Simulation summary

| Compound | Space group | System | Functional | Result |
|---|---|---|---|---|
| Fe1 Ga1 Mn2 | No. 216 | -2% (001) biaxial strain | HSE06 | density of electronic states g(E) within roughly 0.2 eV on either side of the Fermi level 0.372 states/eV per atom; spin polarisation of the electronic states near the Fermi level -41.33 %; largest atomic spin magnetic moment 4.325 μB |
| Hf2 N3 V2 | No. 139 | - | optPBE-vdW | density of electronic states g(E) within roughly 0.2 eV on either side of the Fermi level 0.542 states/eV per atom |
| Pb1 Sb1 Ti2 Zr2 | No. 107 | - | PBEsol | density of electronic states g(E) within roughly 0.2 eV on either side of the Fermi level 0.843 states/eV per atom |
| Au1 Lu1 Si1 | No. 186 | - | rSCAN | density of electronic states g(E) within roughly 0.2 eV on either side of the Fermi level 0.298 states/eV per atom |
| Ag1 Hf1 Zr1 | No. 129 | - | HSE06 | density of electronic states g(E) within roughly 0.2 eV on either side of the Fermi level 0.619 states/eV per atom |
| C2 Ti1 W1 | No. 160 | - | MGGAC | density of electronic states g(E) within roughly 0.2 eV on either side of the Fermi level 0.051 states/eV per atom |
| Sc1 Zn6 Zr1 | No. 187 | cell parameters taken from YZrZn₆ | AM05 | density of electronic states g(E) within roughly 0.2 eV on either side of the Fermi level 0.461 states/eV per atom |
| AuAgSn | P4/nmm | - | PBEsol | density of electronic states g(E) within roughly 0.2 eV on either side of the Fermi level 0.335 states/eV per atom; directionally averaged bare plasma frequency 7.535 eV; ab-plane unscreened plasma frequency 7.887 eV; ħω_p,c 6.776 eV; bulk resistivity × MFP, directional mean 10.01 10⁻¹⁶ Ω m²; in-plane ρ0 × λ (⊥ c) 9.147 10⁻¹⁶ Ω m² |
| Br1 Ga1 Hg1 | No. 156 | cell parameters taken from HgGaCl | r2SCAN+rVV10 | density of electronic states g(E) within roughly 0.2 eV on either side of the Fermi level 0.074 states/eV per atom |
| Zr2ZnGa5 | Cmmm | - | HSE06 | density of electronic states g(E) within roughly 0.2 eV on either side of the Fermi level 0.348 states/eV per atom |
| SnSiC | Cm | - | HISS+SOC | density of electronic states g(E) within roughly 0.2 eV on either side of the Fermi level 0.210 states/eV per atom |
| Al1 As1 Ga3 N3 | No. 8 | - | N12 | density of electronic states g(E) within roughly 0.2 eV on either side of the Fermi level 0.057 states/eV per atom |